First-principles data

Calculations on double perovskite Ba2CdWO6 (under an applied pressure of 12 GPa) with PBEsol (remark: doubtful) yield a static k value of 29.
Calculations on Mn3Fe2Co2 (Fmmm) (at 6 GPa) with r²SCAN (remark: doubtful: the run may have ended in a false, metastable or unconverged electronic or spin state) yield a near-Fermi-level density of states (DOS, window half-width ≈ 0.2 eV) of 0.899 states/eV per atom, a spin polarisation in the vicinity of the Fermi level of 33.07 % and a max. atomic spin moment m_s of 2.685 Bohr magnetons.
With vdW-DF, we obtain for GaAl4As5 (I-4m2) (uniaxial strain ∥ [110]: +1%) a hole conductivity effective mass (directional harmonic mean) of 0.242 m_e.
Calculations on CSe2 (P42/mnm) (under an applied pressure of 1 GPa) with HSE06+D3 (remark: doubtful) yield a m_e* of 1.02 m_e.
With WC, we obtain for RuPtCuAl3 (Pmm2) a net magnetic moment μ of 0.1 μ_B/atom.
Calculations on Sr2NiCuAs2 (P-6m2) with r²SCAN yield a near-Fermi-level density of states (DOS, window half-width ≈ 0.2 eV) of 0.450 states/eV per atom.
Calculations on Y8Fe2InGa5 (I4/mmm) with PET-OMat-S (machine-learned potential) yield a Voigt–Reuss–Hill shear modulus of 30.20 GPa, a Young's modulus (Voigt–Reuss–Hill average) of 76.70 GPa, a C11 of 105.0 GPa, a C12 of 19.94 GPa, a C13 of 44.04 GPa and a C33 of 74.49 GPa.
Calculations on YV2O6 (C2/m) with PBEsol yield a net magnetic moment μ of 0.1 μ_B/atom.
Calculations on HfZrGa2 (C2) (-4.5% biaxial strain in (100), no Poisson relaxation) with r²SCAN yield an average distance from each atom to its closest neighbor of 2.556 Å, a d_min(Hf–first shell) of 2.696 Å and a longest Hf–neighbour distance in the first coordination sphere of 2.948 Å.
Calculations on Mn3Ni (Pm-3n) with PET-OMat-S (machine-learned potential) yield a ΔH_f of 0.0 eV atom⁻¹.
Calculations on anorpiment (As2S3) (P-1) with HSE06+D3(BJ) yield a lowest photon energy hν with α ≥ 10 μm⁻¹ of 3.317 eV, a reflectivity R(λ = 589 nm) of 21.63 %, a refractive index at 589 nm of 2.739, a k (589 nm) of 0.000, a refractive index at 193 nm of 2.332 and a k (193 nm) of 1.885. Measurements on As2S3 (amorphous) find a refractive index of 2.41 (infrared glass).
Calculations on Co3Ga (I4/mmm) with LDA yield a net magnetic moment μ of 0.9 μ_B/atom.
With rev-vdW-DF2, we obtain for Zr2WSi2 (P4/mbm) a near-Fermi-level density of states (DOS, window half-width ≈ 0.2 eV) of 0.342 states/eV per atom.
With r²SCAN, we obtain for MnIrCoPb (F-43m) an incompressibility of 158 GPa.
With PBEsol, we obtain for RbLuTe2 (P63/mmc) (remark: without LO-TO splitting) a top zone-centre optical mode of 156 cm⁻¹.
Calculations on CaCr2O5 (P21/m) with PBEsol (remark: not the ground state) yield a calculated density of 3.887 g/cm3, an average distance from each atom to its closest neighbor of 1.835 Å, a lattice parameter along the a axis of 4.766 Å, a unit-cell edge length b of 3.554 Å, a cell parameter along the c axis of 11.30 Å and an angle between the a and c axes of the conventional cell of 90.29 °.
Calculations on Sn2ReS3Se3 (Cm) with r2SCAN+SOC yield a near-Fermi-level density of states (DOS, window half-width ≈ 0.2 eV) of 0.165 states/eV per atom.
Calculations on Mg2PN3 (Cmc21) (+1.5% uniaxial strain along [001]) with r²SCAN yield a calculated direct gap E_g,dir of 5.071 eV.
Calculations on Fe3Co3Pd2 (P4mm) (under an applied pressure of 9 GPa) with TM yield a net magnetic moment μ of 1.8 μ_B/atom.
With B3PW91, we obtain for MgCd2SSe2 (Imm2) a calculated band gap E_g of 2.5 eV.
Calculations on In4PbGe3Te4 (Pm) (biaxial ε_∥ = +2.25%, (001) plane) with PET-OMat-S+D3(BJ) (machine-learned potential) yield a volume per atom of 34 Å^3/atom.
With RS-DDH, we obtain for In3AlP3As (Pmm2) a calculated direct gap E_g,dir of 1.359 eV.
With PET-OMat-S (machine-learned potential), we obtain for ScPtAuCu (Pmmm) a volume per atom of 16 Å^3/atom.
With MACE-MPA-0 (machine-learned potential), we obtain for Fe5RuPd4 (Cmmm) a min. optical phonon freq. at Γ (imag. as negative) of 88.18 cm⁻¹.